First-principles data

[one-shot HSE06 on r2SCAN+rVV10 orbitals and geometries] Pbcn ZrO2 (111) slab in vacuum (5 cation layers), bare slab, lateral cell dimensions optimized, areas based on the original cut, indices in the 5.0 × 5.6 × 5.2 Å basis (remark: not checked against measurements): relative energy of the parent bulk polymorph, referenced to bulk monoclinic P21/c = 108.6 meV per cation
[PBEsol on r2SCAN+rVV10 geometries] Pbcn Hf0.5Zr0.5O2 (111) slab in vacuum (2 cation layers), clean slab, Hf and Zr on alternating planes, indexed to a 4.9 × 5.7 × 5.2 Å bulk cell (remark: not checked against measurements): relative energy of the parent bulk polymorph, referenced to bulk monoclinic P21/c = 146.2 meV per cation
[one-shot HSE06 on r2SCAN+rVV10 orbitals and geometries] free-standing HfO2 slab (parent phase: polar orthorhombic Pca21, orientation: (011), cation layers: 8), without surface passivation, polar axis along [001], surfaces designated by the film's polarization as cut (remark: not checked against measurements): relative energy of the parent bulk polymorph, referenced to bulk monoclinic P21/c = 71.9 meV per cation